Ta(110) on a NiGe(210) substrate / r2SCAN+rVV10 / spacing 1.91 Å
Pbca HfO2(010) on C2/c LuNbO4(010) / r2SCAN+rVV10 with HSE06 band edges / valence offset (film less substrate) 0.36 eV / conduction offset (film less substrate) 1.17 eV
trigonal SrZn$_{2}$As$_{2}$(0001)/trigonal Ge$_{2}$Sb$_{2}$Te$_{5}$(0001) interface / r2SCAN+rVV10 / work of separation 0.49 J/m² / shortest distance across 2.84 Å / interface dipole 0.52 eV
tetragonal BaNb$_{4}$O$_{6}$(001)/tetragonal Pb$_{2}$ZrTiO$_{6}$(110) [perovskite (100)] interface / r2SCAN+rVV10 (remark: this method failed a lab check: work of separation) / work of separation 2.85 J/m²
orthorhombic Ti$_{9}$Se$_{2}$(100) on top of orthorhombic Cs$_{2}$S$_{3}$(110) / r2SCAN+rVV10 with HSE06 band edges (remark: this method failed a lab check: a barrier's change between two metals on one substrate) / electron barrier 1.52 eV / hole barrier 0.90 eV
La/SiGe(110) interface / r²SCAN / interface energy -2.75 J/m²
tetragonal BiOBr(001)/β-SiB$_{3}$(110) interface / r2SCAN+rVV10 / work of separation 0.76 J/m² / shortest distance across 2.02 Å / interface dipole 0.15 eV
SrHf0.5Ge0.5O3/PbZr0.5Ti0.5O3 on SrHf0.5Ge0.5O3(001) / a dielectric-dependent hybrid+SOC / hole barrier from the first layer into the second -1.351 eV / theoretical first layer's gap 7.165 eV / theoretical second layer's gap 3.079 eV
Al-for-Si substitution at the TiSi$_{2}$(111)/Si(001) interface, TiSi$_{2}$ in the C54 phase, 2D concentration of 1.12×10¹⁴ atoms per cm² / r²SCAN (remark: an idealized interface; this method failed its lab check) / energy relative to the main interface site (in place of Si, in the interior of Si) 1.32 eV / energy relative to the main interface site (in place of Si, in the seventh atomic layer of Si) 1.20 eV / energy relative to the main interface site (in place of Si, in the third atomic layer of Si) 0.57 eV / energy relative to the main interface site (in place of Si, in the second atomic layer of Si) 0.22 eV / energy relative to the main interface site (in place of Si, in the first atomic layer of Si) 0.00 eV / energy relative to the main interface site (in place of Ti, in the second atomic layer of C54-TiSi2) -0.04 eV
NiAs/BeTe(110) interface / r2SCAN with HSE06 band edges (remark: this method failed a lab check: a barrier's change between two contacts on one III–V crystal; this method failed a lab check: a barrier's change between two nitrides or other such compounds on Si or Ge) / electron barrier 1.58 eV / hole barrier 0.82 eV
CaCu5-type ThIr$_{5}$(10$\bar{1}$0)/tetragonal BaTe$_{3}$(100) interface / r2SCAN+rVV10 (remark: this method failed a lab check: work of separation) / work of separation 2.51 J/m²
TiAl(101) on a bixbyite-structured In$_{2}$O$_{3}$(110) substrate / r2SCAN+rVV10 (remark: the interface didn't stay intact) / spacing 0.61 Å
cubic LaS(100) on top of cubic GaAs(110) / r2SCAN+rVV10 with HSE06 band edges (remark: this method failed a lab check: a barrier's change between two metals on one substrate) / electron barrier 0.77 eV / hole barrier 0.54 eV
K(110) on an AlN(10$\bar{1}$0) substrate / r2SCAN+rVV10 with HSE06 band edges / electron barrier 2.34 eV
ZrN/GaAs(001) interface / r²SCAN / interface energy 1.37 J/m²
InAs$_{1-x}$Sb$_{x}$ (x = 0.25)/InAs$_{1-x}$P$_{x}$ (x = 0.25) heterojunction on GaSb(001) / HSE06+SOC / electron barrier from the first layer into the second 0.054 eV / hole barrier from the first layer into the second 0.323 eV / theoretical first layer's gap 0.059 eV / theoretical second layer's gap 0.435 eV
δ-NbN(100) on top of hexagonal GaN(10$\bar{1}$0) / r2SCAN+rVV10 with HSE06 band edges (remark: this method failed a lab check: a barrier's change between two metals on one substrate) / electron barrier 1.30 eV / hole barrier 1.90 eV
PdZn/c-BN(001) interface / r2SCAN with HSE06 band edges (remark: this method failed its lab check) / electron barrier 3.17 eV / hole barrier 2.61 eV
Sb(0001) on a β-gallia-structured Ga$_{2}$O$_{3}$(010) substrate / r2SCAN+rVV10 with HSE06 band edges / electron barrier 1.53 eV
MgS$_{1-x}$Se$_{x}$ (x = 0.9375)/InP heterojunction on InP(110) / HSE06+SOC (remark: this method failed a lab check: barrier for electrons) / electron barrier from the first layer into the second -0.758 eV
Sn in place of Si at the interface of C49-TiSi2(021) on Si(110), 1.19×10¹⁴ per cm² / HSE (remark: the contact is strongly strained; an idealized interface; the same calculation in r2SCAN failed its lab check) / energy relative to the main interface site (in place of Si, in the interior of Si) 0.64 eV / energy relative to the main interface site (in place of Si, in the third atomic layer of Si) 0.49 eV / energy relative to the main interface site (in place of Si, in the first atomic layer of Si) 0.00 eV / energy relative to the main interface site (in place of Si, in the interior of C49-TiSi2) 1.12 eV
a-ZrO$_{2}$–AlW interface / r²SCAN (remark: a learned potential made the glass) / work function of the parted electrode 4.172 eV / unrelaxed work of separation 2.293 J/m²
CoSi$_{2}$/InAlAs$_{2}$(110) interface / r²SCAN / interface energy 1.53 J/m²
chalcopyrite MgGeP$_{2}$(110)/tetragonal CuAlSe$_{2}$(110) / r2SCAN+rVV10 with HSE06 band edges (remark: not checked against measurements) / valence offset (film less substrate) -0.01 eV / conduction offset (film less substrate) -0.23 eV